Calculated properties

Compound & Symmetry & Theory & Energy above hull [meV/atom] & Cohesive energy [eV/atom] & Density [g/cm³] & Formation energy with spin-orbit coupling [eV/atom] \\
\hline
Bi1 Ga1 H1 Rb1 & P3m1 & r2SCAN+rVV10 & 0.0 & 2.53 & 5.60 & -0.332 \\